{"formula": "vysotskite (palladium monosulfide)", "sg": "P4_2/m", "case": "Fe-for-Pd substitution (site 2 of 3), 1 out of 16", "xc": "r2SCAN", "remark": "doubtful: the run may have ended in a false, metastable or unconverged electronic or spin state", "total spin magnetic moment of the cell [Bohr magnetons]": 2.074, "largest atomic spin magnetic moment [Bohr magnetons]": 2.270}